Computed values

DFT (r2SCAN) predicts that a (111) slab of antiperovskite PdFe3N (N termination above Fe3Pd and, on the other side, Fe3Pd termination above N) has a mean surface energy of 1.98 J/m² and a mean tensile surface stress averaged over directions of 1.9 N/m.
DFT (r2SCAN) gives a (0001) slab of Zr3InN2 (No. 194) (Zr termination above N, Zr and N and, on the other side, In termination above Zr) a mean surface energy of 1.84 J/m² and a mean tensile surface stress averaged over directions of 2.8 N/m.
DFT (r2SCAN) gives a (031) slab of InIr2RhMg2Y3 (No. 38) (MgIn termination above RhIr2 and, on the other side, Mg termination above 2 Y) a mean surface energy of 1.23 J/m² and a mean tensile surface stress averaged over directions of 1.9 N/m.
DFT (r2SCAN) predicts that a (100) slab of Cr3Ge (No. 223) (Cr termination above Cr2Ge and, on the other side, Cr2Ge termination above Cr) has a mean surface energy of 1.60 J/m² and a mean tensile surface stress averaged over directions of -1.5 N/m.
DFT (r2SCAN) gives a (001) slab of weberite-type TaLa3O7 (No. 63) (2 O termination above LaTa and, on the other side, La2O3 termination above 2 O) a mean surface energy of 1.06 J/m², a filled surface states above valence top of 0.12 eV and a mean tensile surface stress averaged over directions of 0.1 N/m.
DFT (r2SCAN) predicts that the (100) surface of Y5Zn4Al (P4/mmm) (ending in 5 Y over Zn4Al and, on the other side, ending in Zn4Al over 5 Y) has a mean surface energy of 1.41 J/m² and a mean tensile surface stress averaged over directions of 0.9 N/m.
r2SCAN+rVV10 predicts that the (001) surface of Cd4TeSe3 (Pmm2) (ending in half a plane of Cd over TeSe and, on the other side, ending in half a plane of Cd over 2 Se) has a mean surface energy of 0.53 J/m² and a mean tensile surface stress averaged over directions of 0.1 N/m.
DFT (r2SCAN) gives a (20-1) slab of TaTi5C4 (No. 12) (Ti termination above Ti and 2 C and, on the other side, Ti termination above 2 C) a mean surface energy of 2.99 J/m² and a mean tensile surface stress averaged over directions of 0.5 N/m.
DFT (r2SCAN) predicts that a (001) slab of In5Ag2Mg4 (No. 10) (In termination above MgIn and, on the other side, MgIn termination above In) has a mean surface energy of 0.66 J/m² and a mean tensile surface stress averaged over directions of 1.5 N/m.
DFT (r2SCAN) gives a (0001) slab of Al7Ag2CaSr2 (No. 166) (Al termination above Sr and, on the other side, Sr termination above 3 Al) a mean surface energy of 0.82 J/m² and a mean tensile surface stress averaged over directions of 1.8 N/m.
DFT (r2SCAN) predicts that a (100) slab of LaCF (No. 12) (La termination above F and, on the other side, C termination above C) has a mean surface energy of 1.16 J/m² and a mean tensile surface stress averaged over directions of -0.2 N/m.
DFT (r2SCAN) gives a (100) slab of PdLi2Sb (No. 216) (LiPd termination above LiSb and, on the other side, LiSb termination above LiPd) a mean surface energy of 0.90 J/m² and a mean tensile surface stress averaged over directions of 0.7 N/m.
r2SCAN+rVV10 gives a (001) slab of La6SiSe3S2 (No. 12) (S termination above La, Se and La and, on the other side, La termination above Se, La and Si) a mean surface energy of 1.19 J/m² and a mean tensile surface stress averaged over directions of 0.3 N/m.
DFT (r2SCAN) gives a (001) slab of Mo6LaSe4S4 (No. 1) (half a layer of La termination above Se and MoS and, on the other side, half a layer of La termination above Se and MoSeS) a mean surface energy of 0.63 J/m² and a mean tensile surface stress averaged over directions of -1.7 N/m.
DFT (r2SCAN) gives a (011) slab of Al5Ru6Mo (No. 71) (half a layer of Ru termination above Al, Ru, Al, Ru, Al, Ru and Mo and, on the other side, half a layer of Ru termination above Al, Ru, Al, Ru and Mo) a mean surface energy of 2.84 J/m² and a mean tensile surface stress averaged over directions of 1.9 N/m.
DFT (r2SCAN) gives the (110) surface of Cu2MnGaS4 (I-42m) (ending in MnGaS2 over Cu2S2 and, on the other side, ending in Cu2S2 over MnGaS2) a mean surface energy of 0.58 J/m² and a mean tensile surface stress averaged over directions of 0.2 N/m.
DFT (r2SCAN) gives a (0001) slab of CoZr6As2 (No. 189) (Zr3Co termination above Zr3As2 and, on the other side, Zr3As2 termination above Zr3Co) a mean surface energy of 1.89 J/m² and a mean tensile surface stress averaged over directions of 2.3 N/m.
DFT (r2SCAN) gives a (001) slab of Ga3ZnRh4Ca2 (No. 115) (half a layer of Ca termination above Ga and, on the other side, half a layer of Ca termination above Rh) a mean surface energy of 1.41 J/m² and a mean tensile surface stress averaged over directions of 0.2 N/m.
DFT (r2SCAN) gives a (10-11) slab of TiBaO3 (No. 194) (O (out of BaO3) termination above Ba and, on the other side, BaO2 (out of BaO3) termination above Ba) a mean surface energy of 0.97 J/m² and a mean tensile surface stress averaged over directions of 0.0 N/m.
DFT (r2SCAN) gives the (100) surface of MgRuO4 (Pnc2) (ending in Mg over O and, on the other side, ending in O over O and Ru) a mean surface energy of 1.22 J/m² and a mean tensile surface stress averaged over directions of -2.6 N/m.
In the lab, SiC (phase not stated) shows a mean surface energy of 2.8 J/m² (ceramic). DFT (r2SCAN) predicts that the (10-11) surface of 51R-SiC (R3m) (ending in SiC over SiC, SiC, SiC and Si9C9) has a mean surface energy of 3.27 J/m² and a mean tensile surface stress averaged over directions of -0.2 N/m.
DFT (r2SCAN) gives a (001) slab of TaHfC2 (No. 123) (TaC termination above HfC and, on the other side, HfC termination above TaC) a mean surface energy of 1.85 J/m² and a mean tensile surface stress averaged over directions of 3.5 N/m.
DFT (r2SCAN) predicts that a (0001) slab of Fe7Ta6 mu phase (2 Ta termination above Ta and, on the other side, Ta termination above 3 Fe) has a mean surface energy of 3.05 J/m² and a mean tensile surface stress averaged over directions of 2.9 N/m.
DFT (r2SCAN) predicts that a (101) slab of AlCo2Ho6 (No. 71) (Al termination above Co and, on the other side, Co termination above Ho) has a mean surface energy of 1.23 J/m² and a mean tensile surface stress averaged over directions of 0.4 N/m.
r2SCAN+rVV10 predicts that a (001) slab of GaCuGeTe4 (No. 82) (half a layer of Te termination above Ga and, on the other side, half a layer of Te termination above CuGe) has a mean surface energy of 0.72 J/m² and a mean tensile surface stress averaged over directions of 0.3 N/m.
DFT (r2SCAN) gives a (10-11) slab of Ni2SrGe (No. 194) (Ge termination above Ni and, on the other side, Ni termination above Ni and Sr) a mean surface energy of 1.36 J/m² and a mean tensile surface stress averaged over directions of 0.5 N/m.
r2SCAN+U predicts that the (011) surface of Sr2InWO6 (P21/c) (ending in half a plane of In over O) has a mean surface energy of 0.43 J/m², an empty surface states below conduction bottom of 0.34 eV and a mean tensile surface stress averaged over directions of 1.0 N/m.
DFT (r2SCAN) predicts that a (111) slab of AuBe5-type Ni5Hf (Ni termination above Ni and Hf and, on the other side, 3 Ni termination above Hf) has a mean surface energy of 2.36 J/m² and a mean tensile surface stress averaged over directions of 1.2 N/m.
r2SCAN+rVV10 gives a (001) slab of SnS (No. 19) (Sn termination above 2 S and, on the other side, S termination above Sn) a mean surface energy of 0.38 J/m² and a mean tensile surface stress averaged over directions of 0.0 N/m.
r2SCAN+rVV10 gives a (210) slab of Sn3PbTe4 (No. 221) (half a layer of Sn2Te2 termination above PbSnTe2) a mean surface energy of 0.40 J/m² and a mean tensile surface stress averaged over directions of 0.0 N/m.
DFT (r2SCAN) gives a (10-10) slab of MnScSi (No. 189) (Sc termination above Si and Mn) a mean surface energy of 1.83 J/m² and a mean tensile surface stress averaged over directions of 0.6 N/m.
r2SCAN+rVV10 predicts that the (110) surface of AgCuCdSnSe4 (I-4) (ending in CuSnSe2 over Se and, on the other side, ending in Se over AgCd) has a mean surface energy of 0.53 J/m² and a mean tensile surface stress averaged over directions of 0.3 N/m.